Computed values

| formula | symmetry | method | result |
|---|---|---|---|
| RhTa<sub>2</sub>Ti<sub>2</sub> | I4/mmm | r2SCAN meta-GGA | enthalpy of formation -0.4 eV atom⁻¹ |
| GaTiSc | P4/nmm | r2SCAN meta-GGA | per-atom electron population of the occupied Ga(4p) states 2.8; normalized first moment of the occupied Ga 4p projected density of states about E<sub>F</sub> -1.70 eV |
| In<sub>4</sub>Co | Im-3m | r2SCAN meta-GGA | unscreened intraband plasma energy 6.65 eV; lowest plasmon energy 12.01 eV; solar absorptance of an opaque sample 34 %; visible light transmittance of a 10 nm film 17 %; average imaginary part of the interband relative permittivity (800–2500 nm) 19 |
| Ga<sub>2</sub>Pd<sub>9</sub>Sr | I4<sub>1</sub>/amd | r2SCAN meta-GGA | ε′(633 nm) -2.4; imaginary part of the dielectric function at 633 nm 20 |
| Zn<sub>2</sub>Ni<sub>8</sub>As | Immm | r2SCAN meta-GGA | per-atom electron population of the occupied As(4p) states 3.8; normalized first moment of the occupied As 4p projected density of states about E<sub>F</sub> -5.42 eV |
| PuAcK<sub>2</sub>Se<sub>4</sub> | P2/m | r2SCAN+rVV10 | enthalpy of formation -2.0 eV atom⁻¹ |
| La<sub>3</sub>N<sub>2</sub>Se | P-3m1 | r2SCAN meta-GGA | unscreened intraband plasma energy 3.12 eV; lowest principal unscreened plasma frequency 0.95 eV; lowest plasmon energy 1.46 eV; onset of interband transitions 0.62 eV; width of the transparency window above the plasmon 0.00 eV; solar absorptance of an opaque sample 66 % |
| PbAg<sub>2</sub>Cs<sub>3</sub>Cl<sub>9</sub> | P-3m1 | r2SCAN+rVV10 | average volume of cesium atoms by Bader partitioning 37.1 Å^3; average volume of silver atoms by Bader partitioning 16.4 Å^3; average volume of lead atoms by Bader partitioning 19.8 Å^3; average volume of chlorine atoms by Bader partitioning 29.8 Å^3 |
| PuSrLi<sub>2</sub>Cl<sub>8</sub> | P2/m | r2SCAN+rVV10 | magnetization M 0.3 μB/atom |
| AcAsSe | P4/nmm | HSE06 hybrid DFT | calculated E<sub>gap</sub> 0.0 eV |
| Ga<sub>2</sub>ZnAg<sub>4</sub>Mg<sub>2</sub> | C2/m | r2SCAN meta-GGA | per-atom electron population of the occupied Ga(4p) states 2.7; normalized first moment of the occupied Ga 4p projected density of states about E<sub>F</sub> -3.61 eV |
| Gd<sub>3</sub>NCl<sub>6</sub> | P-1 | r2SCAN meta-GGA | spacing between the uppermost valence band and the next one of like spin 0.00 eV |